First-principles data

ScMn2B (Cmcm) by r²SCAN → density 5.28 g/cm³, energy above competing phases 117 meV/atom, cohesive energy 4.45 eV/atom, states at Fermi level 0.64 per eV per atom
Ba3Ni6V2O8(AsO4)4 (P1) by r²SCAN → density 5.16 g/cm³, energy above competing phases 0 meV/atom, cohesive energy 5.11 eV/atom
Sr2MgH6 (P-3m1) by r²SCAN → density 3.15 g/cm³, energy above competing phases 5 meV/atom, cohesive energy 2.69 eV/atom
PbSc3N2 (P63/mmc) by GGA-PBEsol → density 6.83 g/cm³, energy above competing phases -17 meV/atom, states at Fermi level 0.23 per eV per atom
Bi2WO6 (C2/m) by r²SCAN → density 9.30 g/cm³, energy above competing phases 20 meV/atom, cohesive energy 5.09 eV/atom [measured: Bi2WO6 (Pca21): density = 9.5 g/cm³]
Ca3ScAu4 (Im-3m) by r²SCAN → density 8.98 g/cm³, energy above competing phases 62 meV/atom, cohesive energy 3.78 eV/atom, states at Fermi level 0.67 per eV per atom
HfNb2H4 (I41/a) by r²SCAN → density 9.10 g/cm³, energy above competing phases 63 meV/atom, cohesive energy 4.41 eV/atom, states at Fermi level 0.38 per eV per atom
YSe2S (Cmcm) by HSE06+D3 → density 5.61 g/cm³, energy above competing phases -13 meV/atom